Formula	Symmetry	Theory	Calculated E_gap [eV]
KAgAu2F8	I-4	HSE06	3.05